DFT results

Compound	Theory	Remark	Result
ZnCl2 adsorbate on Ir(111)	rev-vdW-DF2	this method missed its lab check	adsorption energy (negative if bound) -1.76 eV; formation energy (against Zn(s), HCl(g) and H2(g)) -2.55 eV
atomic F adsorbed on Si-terminated C54-TiSi2(111)	optB88-vdW//rev-vdW-DF2	the same calculation in rev-vdW-DF2 missed its lab check	adsorption energy (negative if bound) -5.01 eV; formation energy (against HF(g) and H2(g)) -1.22 eV